Computed values

r²SCAN gives HfGa2Ge [I4/mmm] a resistivity times mean free path along worst axis of 9.82 ×10⁻¹⁶ Ω m².
r²SCAN predicts that Ba2Zn6GaAl [C2/m] has a resistivity times mean free path along worst axis of 34.6 ×10⁻¹⁶ Ω m².